First-principles data

## SiPh(OMe)3 adsorbed on Si(100)-(2×1), with one Cl on each dimer atom, coverage 0.42 per nm², intact
rev-vdW-DF2//r²SCAN+rVV10 results
remark: not checked against measurements
Ead (negative values indicate attraction to the surface): -0.52 eV

## SiH3(NMe2) adsorbed on amorphous SiO2 with 4.1 Si-CH3 per nm², undissociated, 0.69 molecules/nm²
HSE06-D3//r²SCAN+rVV10 results
remark: not checked against measurements; one small patch, and a learned potential made the glass
Ead (negative values indicate attraction to the surface): -0.63 eV

## Ru(PhEt)(chd) adsorbed on Ru(0001), PhEt: ethylbenzene, chd: 1,3-cyclohexadiene
RPBE//rev-vdW-DF2 results
remark: the same calculation in rev-vdW-DF2 missed its lab check
adsorption energy, with more negative values meaning stronger binding: 0.39 eV
formation energy with Ru(s), CH4(g) and H2(g) as reference states: 17.26 eV

## SiPh(OMe)3 adsorbed on amorphous HfO2 with 6.7 OH per nm², undissociated, 0.42 molecules/nm²
r²SCAN+rVV10 results
remark: not checked against measurements; one small patch, and a learned potential made the glass
Ead (negative values indicate attraction to the surface): -1.57 eV

## HfCl4 on a-Al2O3 with 7.2 F per nm², undissociated, 0.90 molecules/nm²
HSE06-D3//r²SCAN+rVV10 results
remark: not checked against measurements; one small patch, and a learned potential made the glass; the surface is metastable, as it has a lower form; at best metastable, as a reacted form is lower in r2SCAN+rVV10
Ead (negative values indicate attraction to the surface): -1.65 eV

## Mo(CH2CHCH2)Cp(CO)2 adsorbed on Mo(110) precovered with 1.7 CH2CHCH2 per nm², cell cross-section 1.75 nm^2
r²SCAN+rVV10//rev-vdW-DF2 results
remark: the same calculation in rev-vdW-DF2 missed its lab check on clean surfaces; an adsorbed state may be short-lived
adsorption energy, with more negative values meaning stronger binding: -5.30 eV